amorphous InGaZnO4 (cooled at 270 K/ps), O atom (bonded to 2 In and 1 Ga; 3.13 Å from the defect) at an O vacancy holding one H (charge +1; as H on metal; the missing O was bonded to 2 In, 1 Ga and 1 Zn; nearest metals In at 2.0 Å, Zn at 2.2 Å, In at 2.8 Å, Ga at 3.3 Å and Ga at 3.5 Å)
functional: r2SCAN meta-GGA
remark: such values missed their lab check; a learned potential made the glass; includes a lasting rearrangement of the glass
oxygen-17 quadrupolar coupling C_Q: 6.20 MHz
η (EFG): 0.24